Calculations on trigonal SrAlGeH in P3m1 with DFT-HSE06 yield an electronic permittivity of 11.2, a refractive index of 3.34, a birefringence of 0.407, a reflectance below the gap of 0.291 and an electronic polarisability of 14.3 Å³ per formula unit.
With r²SCAN+U+rVV10 and HSE06, we obtain for orthorhombic chromium(III) oxychloride (CrOCl) in Pmmn an electronic permittivity of 4.04, an ionic permittivity of 2.56, a refractive index of 2.01, a birefringence of 0.289, a reflectance below the gap of 0.113 and an electronic polarisability of 5.70 Å³ per formula unit.
With DFT-r2SCAN, we obtain for monoclinic Mg₂Si₅N₈ in Cc an electronic permittivity of 3.90, an ionic permittivity of 5.54, a refractive index of 1.98, a birefringence of 0.039, a reflectance below the gap of 0.107 and an electronic polarisability of 19.8 Å³ per formula unit.
Calculations on Mg2ZnN2 in C2/m with DFT-r2SCAN yield an electronic permittivity of 5.31, an ionic permittivity of 5.85, a refractive index of 2.30, a birefringence of 0.370, a reflectance below the gap of 0.156 and an electronic polarisability of 9.33 Å³ per formula unit.
Calculations on orthorhombic lanthanum aluminate (LaAlO₃) in Imma with DFT-HSE06 yield an electronic permittivity of 4.18, a refractive index of 2.04, a birefringence of 0.014, a reflectance below the gap of 0.118 and an electronic polarisability of 6.70 Å³ per formula unit. In the lab, LaAlO3 (phase not stated) shows an electronic permittivity of 4 and a refractive index of 4.98 (at 299792 nm, at 1 THz).
With DFT-HSE06, we obtain for SrCoGe2O6 in C2/c an electronic permittivity of 3.34, a refractive index of 1.83, a birefringence of 0.038, a reflectance below the gap of 0.086 and an electronic polarisability of 13.2 Å³ per formula unit.
Calculations on monoclinic Co₃FeSe₄ in Cm with r²SCAN+U and HSE06 yield an electronic permittivity of 6.99, an ionic permittivity of 2.11, a refractive index of 2.64, a birefringence of 0.212, a reflectance below the gap of 0.204 and an electronic polarisability of 29.4 Å³ per formula unit.
Calculations on Ba5In4Te4S7 in Imm2 with r²SCAN and r²SCAN+rVV10 yield an electronic permittivity of 5.89, an ionic permittivity of 5.86, a refractive index of 2.43, a birefringence of 0.205, a reflectance below the gap of 0.173 and an electronic polarisability of 93.5 Å³ per formula unit.
Calculations on tetragonal rubidium tetrafluoroaurate (RbAuF₄) in I4/mcm with DFT-HSE06 yield an electronic permittivity of 2.18, a refractive index of 1.48, a birefringence of 0.054, a reflectance below the gap of 0.037 and an electronic polarisability of 7.67 Å³ per formula unit.
With r²SCAN+rVV10 and HSE06, we obtain for C10H8Cl2MnN2 in Pban an electronic permittivity of 3.09, an ionic permittivity of 1.35, a refractive index of 1.76, a birefringence of 0.329, a reflectance below the gap of 0.075 and an electronic polarisability of 24.5 Å³ per formula unit.
Calculations on orthorhombic LuYO₃ in Pnma with DFT-r2SCAN (remark: has imaginary modes) yield an electronic permittivity of 4.13, a refractive index of 2.03, a birefringence of 0.056, a reflectance below the gap of 0.116, an electronic polarisability of 8.22 Å³ per formula unit and a highest polar longitudinal frequency of 657 cm-1.
Calculations on monoclinic potassium orthosilicate (K₄SiO₄) in P2₁/c with DFT-HSE06 yield an electronic permittivity of 2.41, a refractive index of 1.55, a birefringence of 0.008, a reflectance below the gap of 0.047 and an electronic polarisability of 12.0 Å³ per formula unit.